1. CoCp(CO)2 adsorbed on bare NiSi(010), in the setting Pnma, whose b is the shortest axis, molecular adsorption, coverage 0.89 nm⁻²: r2SCAN+rVV10 (remark: not checked against measurements; partly dissociated, with a bond stretched by over 18%; the thin slab distorts; the surface is metastable, as it has a lower form; a bond of the surface opens) energy of adsorption, negative when adsorption is favorable -2.59 eV
2. C2H6 adsorbed on bare RuAl(110), coverage 1.00 per nm², intact: rev-vdW-DF2 (remark: the same calculation in r2SCAN+rVV10 missed its lab check) energy of adsorption, negative when adsorption is favorable -0.37 eV
3. SiH<sub>4</sub> adsorbate on a bare silicon (100) substrate, p(2×2) buckled-dimer surface, molecular adsorption, coverage 0.85 nm⁻²: HSE06-D3//r2SCAN+rVV10 (remark: the same calculation in r2SCAN+rVV10 missed its lab check; at best metastable, as a reacted form is lower in r2SCAN+rVV10) energy of adsorption, negative when adsorption is favorable -0.56 eV
4. HfCl<sub>4</sub> on clean C54-TiSi<sub>2</sub>(001), molecular adsorption, coverage 0.64 nm⁻²: rev-vdW-DF2 (remark: not checked against measurements; may include a relaxation of the slab itself; partly dissociated, with a bond stretched by over 18%; the thin slab distorts; the surface is metastable, as it has a lower form) energy of adsorption, negative when adsorption is favorable -3.35 eV
5. Ta(NMe2)5 adsorbed on bare bixbyite In2O3(111), molecular adsorption, coverage 0.56 nm⁻²: r2SCAN+rVV10 (remark: not checked against measurements; partly dissociated, with a bond stretched by over 18%) energy of adsorption, negative when adsorption is favorable -2.18 eV
6. B2H6 adsorbed on fluorinated wurtzite ZnO(10-10), with 11.9 F per nm², coverage 0.75 per nm², intact: ωB97M-V//r2SCAN+rVV10 (remark: not checked against measurements; the surface is metastable, as it has a lower form; at best metastable, as a reacted form is lower in r2SCAN+rVV10) energy of adsorption, negative when adsorption is favorable -0.37 eV
7. CoCp2 adsorbed on Co/Si-terminated CoSi(100): rev-vdW-DF2 (remark: this method missed its lab check) E<sub>ad</sub> (negative = bound) -1.42 eV, reaction energy of formation from solid cobalt, gaseous CH<sub>4</sub> and gaseous H<sub>2</sub> 10.97 eV
8. AsH<sub>3</sub>(ads) on bare β-phase Ga<sub>2</sub>O<sub>3</sub>(010), molecular adsorption, coverage 0.73 nm⁻²: ωB97M-V//r2SCAN+rVV10 (remark: not checked against measurements; the surface is metastable, as it has a lower form; at best metastable, as a reacted form is lower in r2SCAN+rVV10) energy of adsorption, negative when adsorption is favorable -1.01 eV